Computed values

With HSE, we obtain for a Cu_{Y} center in cubic Y2O3 (Ia-3, #206) (charge +2, spin 1, on the Y site with 6 O at a mean 2.28 Å, about C1 symmetry, nucleus: O with 4 Y at 2.18 to 2.39 Å, 2.76 Å from the atom with the most spin) (remark: a lower, rearranged state exists) a smallest-magnitude principal value of the ¹⁷O hyperfine tensor of -0.20 MHz, a ¹⁷O principal hyperfine coupling constant (middle by magnitude) of -2.32 MHz, an oxygen-17 hyperfine interaction tensor eigenvalue farthest from zero of -22.8 MHz and a core-polarization contribution to the ¹⁷O isotropic hyperfine coupling constant of 7.03 MHz.

With DD-r2SCAN, we obtain for an O_{As}-V_{Al} pair in zincblende AlAs (lowest-energy structure taken separately for each charge) (remark: not checked against measurements) a V_rel (q = -2, EF = VBM) of -32.9 Å^3, a trace of the relaxation volume tensor for q = -2, EF at the CBM of -27.0 Å^3, a strain derivative of the defect formation energy, dE_f/dε, for biaxial tension in the (001) plane, q = -2, EF at the VBM of 168 meV/%, a strain sensitivity of the defect formation energy under [110] uniaxial tensile stress, signed minimum over orientations (q = -2, Fermi level at VBM) of 52 meV/% and a strain coefficient of the formation energy (tension positive) for uniaxial loading along [110] with free lateral relaxation, most positive over orientations, charge -2, Fermi level at EV of 113 meV/%.

With binary-encounter-Bethe (BEB) theory on Hartree-Fock orbitals with an ωB97M-V threshold, we obtain for gaseous Mg(EtCp)F (name: (ethylcyclopentadienyl)fluoromagnesium) (remark: not checked against measurements) an electron-impact ionisation rate coefficient for Maxwellian electrons at kT = 2 eV of 5.7e-16 m³/s, an electron-impact ionisation rate coefficient for Maxwellian electrons at kT = 3 eV of 3.9e-15 m³/s, an electron-impact ionisation rate coefficient for Maxwellian electrons at kT = 5 eV of 2.3e-14 m³/s and an electron-impact ionisation rate coefficient for Maxwellian electrons at kT = 10 eV of 1.2e-13 m³/s.

Calculations on Sb_Ga-doped α-Ga2O3 (R-3c) at 3.12% Ga-site occupancy (1.3×10^21 cm^-3) (regularly spaced neutral dopants, constrained to the pristine r2SCAN cell, no SO coupling) with LAK on r2SCAN geometries (remark: not checked against measurements) yield a calculated mean in-gap impurity-band position ⟨EIB⟩ − E_VBM of 2.78 eV, a calculated lowest energy of the dopant-induced band in the gap, referenced to the top of the valence band of 2.54 eV, a calculated top of the impurity band in the band gap, measured from the valence band maximum of 2.83 eV, an in-gap impurity band (IB) occupancy of 100 %, a projection of the in-gap impurity band onto the Sb atom of 36 % and a contribution from the neighbours of Sb to the impurity band in the band gap of 52 %.

With r2SCAN+rVV10, we obtain for a top Pd atom (originally bonded to 4 Cl) carrying 2 Me2amd (the surface has 2 Cl fewer; Me2amd = N,N'-dimethylacetamidinate) on α-PdCl2 (110) (lateral cell area of 1.55 nm²) a Bader atomic charge of Pd of 0.75 e, a total Bader charge of the ligands of -0.38 e, an outward atomic displacement of Pd of 1.67 Å, a shortest surface bond of the Pd atom of 2.32 Å and a number of surface bonds retained by the Pd atom of 2.

Calculations on the recoil ejection of F from the surface of (100)-oriented aluminum with 6.3 × 10¹⁴ fluorine atoms/cm² added to its bare surface (outermost F atom with 1 F-Al bond to the surface, recoil along the outward surface normal, 1.27 nm² cell, 0 K) with r2SCAN+rVV10 on r2SCAN geometries (remark: the same calculation in r2SCAN missed its lab check on differences between elements' cohesive energies) yield a frozen-geometry removal energy E_rem of neutral F of 7.21 eV.

Calculations on a Si vacancy near the interface in a HfO2/SiO2/Si(110) stack (4.4 Å into the Si from interface 4, the lower (110) face of Si against SiO2, at a site bonded to 4 Si) with HSE (remark: one site in one model; this method missed its lab check) yield a defect level (-1/-2) above EV of silicon of 1.06 eV, a (-1/-2) charge transition level below the CBM of Si of 0.06 eV, a (-1/-2) charge transition level above the a-HfO2 VBM of 3.63 eV, an EC − Et (-1/-2, a-HfO2) of 1.92 eV, a (-1/-2) charge transition level above the a-SiO2 VBM of 4.64 eV and an EC − Et (-1/-2, a-SiO2) of 2.83 eV.

With LC-ωPBE-D3(BJ)/SMD//B3LYP-D4, we obtain for germanium-silicon bond oxidation by an aqueous etchant of H2O2 plus HCl in the GeH(OH)2-SiH3 cluster used to model SiGe (3 extra explicit H2O, preassociated etchant at 1 mol/L, multistep oxidation) (remark: this method missed its lab check) a G(reactant complex) − G(separated reactants) at 25 °C of 11.0 kJ mol⁻¹, a Gibbs free energy of the first intermediate (bond intact) relative to the separated reactants at 25 °C of 66.6 kJ mol⁻¹, a free-energy change at 25 °C from the separated reactants to the second intermediate (in which the bond is broken and the site left vacant) of 62.4 kJ mol⁻¹, a ΔG‡ of TS3 (step with 3 H transfers) with respect to the separated reactants at 25 °C of 66.4 kJ mol⁻¹, a G(Int3) − G(separated reactants), bond broken, nothing in its place, 25 °C of 25.3 kJ mol⁻¹ and a Gibbs energy of the fourth transition state relative to the separated reactants (Ge-O forms, O-O breaks and 2 H transfers, 25 °C) of 97.5 kJ/mol.

With r2SCAN with half a core hole, we obtain for the O atom (of those within 4 Å) whose 1s level changes most at an O vacancy (charge +2) in amorphous indium gallium zinc oxide with an atomic ratio of In:Ga:Zn = 5:1:6 (remark: such values missed their lab check; a learned potential made the glass; some sites aren't minima in HSE06; some sites include a lasting rearrangement of the glass) a normalized first moment of the O K-edge XAS (528 to 548 eV, 1 eV broadening, aligned to the measured ZnO peak), averaged across the 3 sites with bonds to 2 In and 1 Zn of 538.46 eV, a centre of gravity of the oxygen K-edge absorption spectrum over 528–548 eV, with 1 eV broadening and calibration to the measured peak of ZnO, averaged across the 3 sites with 4 In as bonded neighbours of 538.01 eV, an O K-edge XAS centroid (528–548 eV, 1 eV broadening, calibrated to the measured ZnO peak, averaged over the 5 O sites bonded to 1 In, 1 Ga and 2 Zn) of 538.67 eV, a normalized first moment of the O K-edge XAS (528 to 548 eV, 1 eV broadening, aligned to the measured ZnO peak), averaged across the 5 sites with bonds to 1 In and 3 Zn of 538.67 eV, an E_onset(defect) − E_onset(defect-free) for the O K edge of the same atom, averaged over 28 sites of -0.38 eV and a defect-induced shift of the O K-edge XAS onset for the same atom (lowest of 28 sites) of -1.14 eV.

With r2SCAN+rVV10, we obtain for the etch step (*N)2SiF2 + F2(g) → (*N)SiF3 + *NF (F2 breaking the Si-N back bond; once the site has reacted with 1 HF) on a-Si3N4 with coverages of 4.3 nm⁻² for F and 4.3 nm⁻² for NH (central Si with r(Si–F) = 1.58, 1.58 Å and r(Si–N) = 1.72, 1.74 Å before reaction, scissile bond 1.74 Å, A_cell = 1.16 nm²) (remark: its edge-sharing tetrahedra may be unusually reactive; one patch of a glass that a learned potential made; one site of one small amorphous model; the surface is metastable, as it has a lower form) a final-state length of the newly formed Si–F bond of 1.57 Å and a final-state length of the newly formed N–F bond of 1.47 Å.

Calculations on vanadium interstitial migration in Ti2N (P42/mnm, #136) with PBEsol on r2SCAN geometries (remark: not checked against measurements) yield a migration barrier Em (∥ [001]) of 0.34 eV, a migration barrier in all three dimensions of 1.24 eV and a highest saddle-point energy along the V diffusion path relative to bulk V of 4.85 eV.

Calculations on the etch step *MoCl + *Cl → MoCl2(g) (the Mo is an adatom, and takes Cl from the terrace) on Mo(110) with 3.6×10¹⁴ Cl/cm² on its terrace (lateral cell area of 1.12 nm²) with RPBE//r2SCAN+rVV10 (remark: not checked against measurements; a higher saddle may lie on the way) yield a barrier height of 0.26 eV and an Ea,rev (from the adsorbed products) of 0.60 eV.